DFT results

crystal, case, functional, remark, typical C–C NN distance [angstrom], typical nearest-neighbour distance from C to Al [angstrom], typical nearest-neighbour distance from C to Ti [angstrom], typical Al–Al NN distance [angstrom], typical nearest-neighbour distance from Al to Ti [angstrom], typical Ti–Ti NN distance [angstrom]
non-crystalline Ti54Al36C10, rapidly cooled from the liquid state, GGA-PBEsol, some light atoms bonded to each other; a learned potential made the glass, 3.11, 2.85, 2.07, 2.63, 2.65, 2.73